Within harmonic transition-state theory on optB88-vdW//rev-vdW-DF2, the reaction AlF3* → AlF2* + F* on Mo(110) (remark: the same calculation in rev-vdW-DF2 missed its lab check on barriers) is found to have a log₁₀ of the forward rate constant kf (s⁻¹) at 200 °C of 7.5, a log₁₀ of the forward rate constant kf (s⁻¹) at 300 °C of 8.5, a log₁₀ of the forward rate constant kf (s⁻¹) at 400 °C of 9.2, a log10 kb (s⁻¹ per site, unit coverages) at 300 °C of 11.8 and a log10 of the reactive sticking coefficient at 300 °C of 0.0.

Within DD-PBE0, N_O in amorphous In-Ga-Zn-O (In:Ga:Zn = 3:2:1) (site-averaged, Fermi level at the conduction band minimum (n-type limit), ½N2 and ½O2 references) (remark: a learned potential made the glass; not checked against measurements, and a related check on crystals missed) is found to have a defect formation energy, q = +1 of 5.90 eV and a defect formation energy, q = -1 of 3.43 eV.

Within DFT (r2SCAN), V_O defect in amorphous In-Ga oxide, In/Ga = 1/5 (180-atom model no. 4) (remark: a learned potential made the glass; not checked against measurements; the RPA puts such levels lower in energy; corrected for the glass's own relaxation) is found to have an energy separation EC − ET for the +2/0 transition between the lowest-energy sites of the two charge states of -0.04 eV.

ZrO2 (polar orthorhombic, No. 29) doped with La and Ta on 6.25% and 6.25% of the cation sites respectively (single-domain (001) epitaxial film at 0% in-plane biaxial strain, single Zr28La2Ta2O64 SQS, 1 ∥ long axis, 3 ∥ polarization defined relative to the fluorite phase) was studied in r2SCAN+rVV10 (remark: not checked against measurements), where its C11 equals 343 GPa, its C22 equals 375 GPa, its C33 equals 355 GPa, its C23 equals 128 GPa, its C13 equals 105 GPa and its C12 equals 138 GPa.